mercury (space group Immm) by r²SCAN => net magnetic moment 0.00 μB per atom
Sc2HfB6 (space group P6/mmm) by r²SCAN => net magnetic moment 0.00 μB per atom
HfZrVTe<sub>2</sub> (space group I4mm) by r2SCAN+D4 => net magnetic moment 0.00 μB per atom
SrAl<sub>2</sub>O(BO<sub>3</sub>)<sub>2</sub> (space group P312) by r²SCAN => net magnetic moment 0.00 μB per atom
CsZnInAs<sub>2</sub> (space group Cccm) by HSE06+D3 => net magnetic moment 0.00 μB per atom
CuTe2 (space group Pa-3) by rev-vdW-DF2 => net magnetic moment 0.00 μB per atom
Hf<sub>2</sub>Rh<sub>5</sub>PtB (space group Cm) by r²SCAN => net magnetic moment 0.00 μB per atom
MnSc<sub>2</sub>S<sub>4</sub> (space group Fd-3m) by r²SCAN => net magnetic moment 0.00 μB per atom
ordered ZnSiAs<sub>1.5</sub>P<sub>0.5</sub> (space group C2) by r²SCAN => net magnetic moment 0.00 μB per atom
AcSb (space group Fm-3m) by r²SCAN => net magnetic moment 0.00 μB per atom
Cu<sub>4</sub>Mn<sub>13</sub>Al<sub>11</sub>Te<sub>32</sub> (space group P3m1) by r2SCAN+rVV10 (remark: the magnetic order is undecided) => net magnetic moment 0.23 μB per atom
Ga2AlAs3 (space group Imm2) by HSEsol => net magnetic moment 0.00 μB per atom
Pb<sub>3</sub>CdO<sub>4</sub> (space group P-43n) by r²SCAN => net magnetic moment 0.00 μB per atom
CsRb2BaBi4O12 (space group P4/mmm) by r2SCAN+rVV10 => net magnetic moment 0.00 μB per atom
CsRbKSb (space group F-43m) by r2SCAN+rVV10 => net magnetic moment 0.00 μB per atom
iron oxyfluoride (space group Pnma) by r2SCAN+U => net magnetic moment 0.00 μB per atom